Computed values

When Ni₄LuGe (space group F4̄3m) is calculated with HSE06, the mean atomic volume is 13.2 Å³/atom.
We ran r2SCAN+D4 on Al₃NP₂ (space group P6₃mc) and found that its mean atomic volume is 16.7 Å³/atom.
When Ti2Rh4SiGe (space group Cmmm) (+1.5% biaxial strain in the (001) plane) is calculated with HISS, the electronic density of states near the Fermi level (within about 0.2 eV) is 0.095 states/eV per atom, the strain energy per atom is 10.40 meV/atom and the ⟨σ_∥⟩ (tension positive) is 8.039 GPa.
We ran LDA on InSeI (indium selenoiodide) (space group C2/m) and found that its calculated band gap is 0.92 eV.
When PdSi₂ (space group Fm3̄m) is calculated with HSE06, the electronic density of states near the Fermi level (within about 0.2 eV) is 0.252 states/eV per atom and the average band velocity magnitude at E_F is 8.957 10⁵ m/s.
When SnCdAu₂S₄ (space group I4̄2m) is calculated with PET-OMAD-S (machine-learned potential), the lowest optical phonon frequency at Γ (imaginary shown as negative) is -35.02 cm^-1.
When WHf₂Si₆ (space group C222) is calculated with r2SCAN, the λ is 0.267 and the electron MFP at 300 K is 14.59 nm.
We ran HSE06 on Zn₅Mg₃O₈ (space group P3m1) and found that its calculated direct gap E_g,dir is 3.088 eV.